Simulation summary

According to DFT-PBEsol, In2BP2As [P3m1] has a lowest optical-branch frequency at the BZ center (negative for an imaginary mode) of 39.65 cm^-1. According to DFT-PBE, cubic Li₂O [Pn3̄m] has a theoretical E_gap of 2.91 eV. In the lab, Li2O (Fm-3m) shows a band gap of 8.0 eV (single crystal). According to r2SCAN+rVV10, orthorhombic Pb₂ZrTiO₆ [Pmm2] ((010) plane strained biaxially by -1.2%) (remark: doubtful) has a hole conductivity effective mass (directional harmonic mean) of 0.574 m_e. At the DFT-PBEsol level, In2PO5 [P-1] (-1% biaxial strain in the (001) plane) shows an E_strained − E_unstrained of 1.893 meV/atom and a mean in-plane stress σ∥ (positive = tensile) of -2.125 GPa. At the GW (G0W0@PBE) level, β-NaS [P6₃/mmc] (under uniaxial strain of -1% in the [0001] direction) shows a theoretical direct band gap of 2.917 eV. At the DFT (LDA) level, tetragonal Sc₂Ni₂Sn [P4/mbm] (+1.5% axial strain along [001] at fixed cross-section) shows a D(E) averaged from about 0.2 eV below to about 0.2 eV above EF of 0.702 states/eV per atom. At the DFT-r2SCAN level, orthorhombic MoP₂ [Cmc2₁] (strained +3% in shear between [100] and [010]) shows a ⟨dNN⟩ of 2.256 angstrom, a shortest Mo–neighbor distance in the first coordination shell of 2.460 angstrom and a largest Mo–ligand distance in the first coordination shell of 2.514 angstrom. At the PBE0 level, shcherbinaite (V₂O₅) ((100) plane strained biaxially by +0.5%) shows a theoretical E_gap of 4.13 eV. Measurements on unstrained V2O5 (orthorhombic, Pmmn) find an optical gap of 2.2 eV (single crystal, optical absorption edge). At the SevenNet-l3i5 (machine-learned potential) level, CoTiAl [F-43m] shows an average volume per atom of 16.8 Å³ per atom. At the DFT-r2SCAN level, tetragonal Al₃As₂Sb [I4̄m2] shows a low-frequency dielectric constant of 10.8. According to WC, trigonal Mg₂Cd₄S₃Se₃ [P3m1] (under 2 GPa pressure) has a conduction-band effective mass of 0.13 m_e. At the PW91 level, trigonal HfTaNbC₃ [P3̄m1] (P3̄m1-ordered, unlike-pair fraction 33%) (remark: doubtful: it includes the strain energy of another functional's geometry) shows a formation energy per atom of -0.83 eV per atom. At the DFT-PBEsol level, beta-Sn₃N₄ (initial space group P63/m) (remark: doubtful) shows a formation energy per atom of 0.22 eV per atom. According to PBE+D4, orthorhombic In₂SiO₅ [Pnma] has a formation energy per atom of -1.99 eV per atom. At the DFT-PBEsol level, Zn2SiO4 [I-42d] (+2.4% uniaxial strain along [001]) shows a conduction-band effective mass of 0.33 m_e. At the DFT-PBE level, orthorhombic Ga₃Al₃P₄As₂ [Pmm2] (under uniaxial strain of -1% in the [010] direction) shows an E_strained − E_unstrained of 0.788 meV/atom and a uniaxial stress σ (positive in tension) of -1.211 GPa.